Computed values

compound & symmetry & system & method & remark & result \\
\hline
CuAl$_3$ & R$\bar{3}$m & - & PBE & - & density of states within about 0.2 eV of the Fermi level 0.361 states/eV per atom \\
TiVWN3 & Amm2 & - & LDA & - & density of states within about 0.2 eV of the Fermi level 0.171 states/eV per atom \\
TaW$_2$ & Fmmm & (001) face, 20.2 Å thick film & PBEsol & - & density of states within about 0.2 eV of the Fermi level 0.545 states/eV per atom \\
InBi & P4/nmm & (100) face, 5.0 Å thick film & PBE & doubtful & density of states within about 0.2 eV of the Fermi level 0.208 states/eV per atom \\
Pd$_4$S & P$\bar{4}$2$_1$c & - & LDA & - & density of states within about 0.2 eV of the Fermi level 0.503 states/eV per atom \\
Co$_2$GaAl & P4/mmm & (110) face, 8.0 Å thick film & PBEsol & - & density of states within about 0.2 eV of the Fermi level 0.729 states/eV per atom \\
ZrTiSi$_2$ & Pmn2$_1$ & (010) face, 20.1 Å thick film & r2SCAN+D3(BJ) & - & density of states within about 0.2 eV of the Fermi level 0.437 states/eV per atom \\
In$_3$Sr & P6$_3$/mmc & - & PBE & doubtful & density of states within about 0.2 eV of the Fermi level 0.474 states/eV per atom \\
MnFeNi2 & I-4m2 & (100) surface, 7.0 Å film & LDA & not the ground state; doubtful & density of states within about 0.2 eV of the Fermi level 1.336 states/eV per atom; spin polarisation near the Fermi level -39.39 %; largest spin moment on one atom 3.391 μB \\
Hf$_2$ZrCN$_2$ & Imm2 & (010) face, 9.1 Å thick film & PBEsol & - & density of states within about 0.2 eV of the Fermi level 0.216 states/eV per atom \\
rocksalt LaSb & - & (110) face, 6.8 Å thick film & PBE & - & density of states within about 0.2 eV of the Fermi level 0.544 states/eV per atom \\
PtCoOSe & R3m & (11$\bar{2}$0) face, 6.1 Å thick film & PBE & - & density of states within about 0.2 eV of the Fermi level 0.530 states/eV per atom \\
VS$_2$ & P$\bar{3}$m1 & two-dimensional structure, 3 layers thick & LDA & - & density of states within about 0.2 eV of the Fermi level 0.678 states/eV per atom \\
TaNiAl2 & I-4m2 & (100) surface, 3.8 Å film & LDA & doubtful & density of states within about 0.2 eV of the Fermi level 0.540 states/eV per atom \\
VSn$_2$SSe$_5$ & Cm & - & PBE+D3(BJ) & - & density of states within about 0.2 eV of the Fermi level 0.307 states/eV per atom \\
CdGeN$_2$ & P3m1 & - & PBEsol & - & density of states within about 0.2 eV of the Fermi level 0.123 states/eV per atom \\
Li$_2$MgTl & Fm$\bar{3}$m & - & PBE & - & density of states within about 0.2 eV of the Fermi level 0.303 states/eV per atom; mean Fermi velocity 10.23 10⁵ m/s \\
α-AuTi3 & Pm-3m & (111) surface, 13.9 Å film & PBE & - & density of states within about 0.2 eV of the Fermi level 1.684 states/eV per atom \\
LaIrP & I4$_1$md & (110) face, 5.8 Å thick film & r2SCAN & - & density of states within about 0.2 eV of the Fermi level 0.413 states/eV per atom \\
TiWRu$_2$ & P4/mmm & (110) face, 10.4 Å thick film & LDA & - & density of states within about 0.2 eV of the Fermi level 0.969 states/eV per atom \\
HfTiN & Pmn21 & - & PW91 & - & density of states within about 0.2 eV of the Fermi level 0.474 states/eV per atom \\
Pt$_2$AuAg & C2/m & (010) face, 4.2 Å thick film & WC & - & density of states within about 0.2 eV of the Fermi level 1.215 states/eV per atom \\
SnCuO$_2$ & P4mm & two-dimensional structure, 1 ML & PBE+D3 & doubtful & density of states within about 0.2 eV of the Fermi level 0.231 states/eV per atom \\
NbMn & R$\bar{3}$m & (10$\bar{1}$0) face, 4.3 Å thick film & LDA & doubtful & density of states within about 0.2 eV of the Fermi level 1.613 states/eV per atom \\
CoRu & P4/mmm & (110) surface, 10.8 Å film & PBE & - & density of states within about 0.2 eV of the Fermi level 1.601 states/eV per atom; spin polarisation near the Fermi level -2.07 %; largest spin moment on one atom 1.030 μB \\
Ag & - & (001)-oriented film, ca. 12 Å thick, outermost silver exchanged for copper & revPBE & - & density of states within about 0.2 eV of the Fermi level 0.286 states/eV per atom \\
ZrN & - & (10$\bar{1}$0)-oriented film, ca. 8 Å thick, outermost nitrogen exchanged for carbon & PBEsol & - & density of states within about 0.2 eV of the Fermi level 0.345 states/eV per atom \\
TiPtSi$_2$ & Pmn2$_1$ & - & RPBE & - & density of states within about 0.2 eV of the Fermi level 0.428 states/eV per atom \\
TaRu3 & Pm-3m & - & WC & - & density of states within about 0.2 eV of the Fermi level 1.131 states/eV per atom; mean Fermi velocity 4.774 10⁵ m/s \\
β-MgPd3 & Pm-3m & - & PBEsol & - & density of states within about 0.2 eV of the Fermi level 0.996 states/eV per atom; mean Fermi velocity 3.560 10⁵ m/s \\
W$_2$MoSi$_6$ & C2/m & - & r2SCAN & - & density of states within about 0.2 eV of the Fermi level 0.070 states/eV per atom \\
CuO & - & (101)-oriented film, with a thickness of about 10 Å & PBE & - & density of states within about 0.2 eV of the Fermi level 0.620 states/eV per atom \\